Calculated properties

[HSE06 hybrid DFT] tetragonal CsReCl4 (space group P4/mmm, no. 123): computed Eg (direct) = 2.84 eV
[HSE06 hybrid DFT] rhombohedral LiCd2SbTe (space group R3m, no. 160): computed Eg (direct) = 0.45 eV
[HSE06 hybrid DFT] cubic LiTl2LaCl6 (space group Fm-3m, no. 225): computed Eg (direct) = 5.15 eV
[r2SCAN+rVV10] monoclinic CaHSeI (space group C2/m, no. 12): computed Eg (direct) = 3.73 eV
[HSE06 hybrid DFT] tetragonal CaBeSiO4 (space group I-4, no. 82): computed Eg (direct) = 7.66 eV
[r2SCAN meta-GGA] NaVMoO6 (space group P3): computed Eg (direct) = 3.29 eV
[HSE06 hybrid DFT] rhombohedral KPbCl3 (space group R-3, no. 148): computed Eg (direct) = 4.66 eV
[HSE06 hybrid DFT] orthorhombic B2OS2 (space group Cmcm, no. 63): computed Eg (direct) = 4.00 eV
[HSE06 hybrid DFT] hexagonal YB3O6 (space group P-6m2, no. 187): computed Eg (direct) = 6.06 eV
[HSE06 hybrid DFT] trigonal ZnPtUO6 (space group P312, no. 149): computed Eg (direct) = 3.14 eV, density ρ = 9.08 g/cc
[HSE06 hybrid DFT] B3 BeTe: computed Eg (direct) = 4.49 eV [measured: smallest direct gap 4.1 eV (zinc blende, 300 K, optical reflection)]
[HSE06 hybrid DFT] orthorhombic InAlSiS4 (space group Fdd2, no. 43): computed Eg (direct) = 2.94 eV
[HSE06 hybrid DFT] hexagonal BI3 (space group P6_3/mmc, no. 194): computed Eg (direct) = 3.42 eV
[HSE06 hybrid DFT] orthorhombic LiBa2NF2 (space group Immm, no. 71): computed Eg (direct) = 2.01 eV
[HSE06+D3] hexagonal MoSe2 (space group P6_3/mmc, no. 194): computed Eg (direct) = 2.01 eV, density ρ = 7.47 g/cc [measured: smallest direct gap 1.6 eV (2H), density 6.9 g/cm³ (2H)]
[HSE06 hybrid DFT] tetragonal MgOsH8 (space group I-42m, no. 121): computed Eg (direct) = 3.70 eV